PbMoF6 (#87)
functional: DFT (r2SCAN)
remark: doubtful
a-axis lattice constant: 6.109 angstrom